Simulation summary

Task: estimate the DFT-PBEsol result for RuCu in Pmma.
Answer: lowest optical phonon at the zone centre (negative if imaginary) 124.5 cm⁻¹

Q: What does DFT (r2SCAN) give for PbCO₂Cl in C2/m ((010) biaxial strain, ε = +1%)?
A: The lowest optical phonon at the zone centre (negative if imaginary) is 34.08 cm⁻¹, the mean electronic relative permittivity is 4.160 and the long-wavelength refractive index (mean over directions) is 2.040.

Task: estimate the rVV10 result for ordered ReSe₁.₅Te₀.₅ in P-6m2.
Answer: lowest optical phonon at the zone centre (negative if imaginary) 14.39 cm⁻¹

Q: What does SevenNet-l3i5 (machine-learned potential) give for CaHOF in R3m (+1.6% (0001) biaxial strain, out-of-plane dimension fixed)?
A: The lowest optical phonon at the zone centre (negative if imaginary) is 214.2 cm⁻¹.

Task: estimate the DFT (r2SCAN) result for AgGaSe₂ (silver gallium diselenide) in P-4m2 (uniaxially strained by +2.4% along [110]).
Answer: lowest optical phonon at the zone centre (negative if imaginary) 39.86 cm⁻¹, mean lattice thermal conductivity at 300 K 1.603 W/(m K), lattice thermal conductivity across the c axis at 300 K 1.882 W/(m K), lattice thermal conductivity along the c axis at 300 K 1.045 W/(m K) and mean lattice thermal conductivity at 300 K with a single isotope of each element 1.613 W/(m K)
When unstrained AgGaSe2 (I-42d) is measured, the thermal conductivity is 1.1 W/(m K) (single crystal, in the basal plane) and the thermal conductivity is 1 W/(m K) (single crystal, along c). When unstrained AgGaSe2 (chalcopyrite, I-42d) is measured, the thermal conductivity is 0.011 W/(cm K) (single crystal).

Q: What does SevenNet-0 (machine-learned potential) give for InGeSbI6 in P312?
A: The lowest optical phonon at the zone centre (negative if imaginary) is 16.15 cm⁻¹.

Task: estimate the DFT (r2SCAN) result for InAl3N2As2 in P3m1 (+1.2% shear strain between [1-100] and [11-20]).
Answer: lowest optical phonon at the zone centre (negative if imaginary) 58.71 cm⁻¹

Q: What does DFT (r2SCAN) give for Hg₂AlBiO₆ in R3 (in the Cd₂AlBiO₆ lattice)?
A: The lowest optical phonon at the zone centre (negative if imaginary) is 66.94 cm⁻¹.

Q: What does DFT-PBEsol give for CuAu₂Zn in P4/mmm?
A: The lowest optical phonon at the zone centre (negative if imaginary) is 70.24 cm⁻¹.

Task: estimate the DFT-PBEsol result for MgSnPAs in I212121.
Answer: lowest optical phonon at the zone centre (negative if imaginary) 68.48 cm⁻¹

Q: What does DFT (LDA) give for NiAs-type niobium(II) sulfide?
A: The lowest optical phonon at the zone centre (negative if imaginary) is 154.4 cm⁻¹.

Task: estimate the DFT (r2SCAN) result for FeBiTe in P2₁/c (remark: doubtful: the cells may differ in a second way, such as a distortion that only some of them made, so their differences needn't come from the stated change).
Answer: lowest optical phonon at the zone centre (negative if imaginary) 66.37 cm⁻¹

Q: What does DFT-PBEsol give for CoPd3Si8 in Cmmm?
A: The lowest optical phonon at the zone centre (negative if imaginary) is 39.85 cm⁻¹, the electron-phonon coupling constant λ is 0.395 and the electrons' mean free path at 300 K is 9.614 nm.

Task: estimate the DFT (r2SCAN) result for Rb₂AuH₅ in I4mm (in the Cs₂AuH₅ lattice).
Answer: lowest optical phonon at the zone centre (negative if imaginary) 48.20 cm⁻¹, mean electronic relative permittivity 2.743, long-wavelength refractive index (mean over directions) 1.656 and birefringence (extraordinary less ordinary index) 0.176

Q: What does MACE-MPA-0 (machine-learned potential) give for VSi in P2₁3?
A: The lowest optical phonon at the zone centre (negative if imaginary) is 137.9 cm⁻¹.

Q: What does SevenNet-0 (machine-learned potential) give for KGeO₆I in P312?
A: The lowest optical phonon at the zone centre (negative if imaginary) is 97.39 cm⁻¹.

Task: estimate the r2SCAN+D3(BJ) result for TaO2H in R3m.
Answer: lowest optical phonon at the zone centre (negative if imaginary) 387.3 cm⁻¹

Q: What does PET-MAD-S 1.6 (machine-learned potential) give for RhPt₂Zn in P4/mmm?
A: The lowest optical phonon at the zone centre (negative if imaginary) is 99.77 cm⁻¹.

Task: estimate the PET-MAD-S 1.6 (machine-learned potential) result for In2GaAsSb2 in Imm2.
Answer: lowest optical phonon at the zone centre (negative if imaginary) 46.87 cm⁻¹, mean lattice thermal conductivity at 300 K 10.06 W/(m K) and mean lattice thermal conductivity at 300 K with a single isotope of each element 10.12 W/(m K)

Q: What does DFT (r2SCAN) give for La2ScAlO6 in R-3?
A: The lowest optical phonon at the zone centre (negative if imaginary) is 33.91 cm⁻¹, the mean lattice thermal conductivity at 300 K is 3.124 W/(m K), the lattice thermal conductivity across the c axis at 300 K is 2.887 W/(m K), the lattice thermal conductivity along the c axis at 300 K is 3.600 W/(m K) and the mean lattice thermal conductivity at 300 K with a single isotope of each element is 3.126 W/(m K).

Q: What does SevenNet-0 (machine-learned potential) give for NbO (niobium(II) oxide) in Pm-3m?
A: The lowest optical phonon at the zone centre (negative if imaginary) is 56.66 cm⁻¹.

Task: estimate the PET-OMat-S (machine-learned potential) result for PtPd₂Cu in Cmmm.
Answer: lowest optical phonon at the zone centre (negative if imaginary) 73.58 cm⁻¹

Q: What does DFT (LDA) give for ordered Sn₀.₅Ge₀.₂₅Si₀.₂₅ in P-4m2?
A: The lowest optical phonon at the zone centre (negative if imaginary) is 54.52 cm⁻¹.

Task: estimate the hybrid DFT (HSE06) result for K₂Cd₂OSe₂ in C2/m ((010) biaxial strain, ε = -1.5%).
Answer: lowest optical phonon at the zone centre (negative if imaginary) 65.46 cm⁻¹